Simulation summary

[r²SCAN molecular dynamics] initially bare Al(111), then modified (added Br: 10.9 per nm²), recoil ejection of AlBr2 from the surface, kick along the outward normal to the group AlBr2 as a whole, which has 2 Al-Br bonds to the surface and whose Al lies 2.06 Å below the highest atom, 0.83 nm² cell at 0 K (remark: not checked against measurements): residual outward E_trans of escaped AlBr3 (est., E_recoil = 2.272 eV) = 0.13 eV, residual outward E_trans of escaped AlBr3 (est., E_recoil = 2.529 eV) = 0.14 eV, residual outward E_trans of escaped AlBr3 (est., E_recoil = 2.713 eV) = 0.15 eV, residual outward E_trans of escaped AlBr3 (est., E_recoil = 2.862 eV) = 0.06 eV, residual outward E_trans of escaped AlBr3 (est., E_recoil = 4.77 eV) = 2.21 eV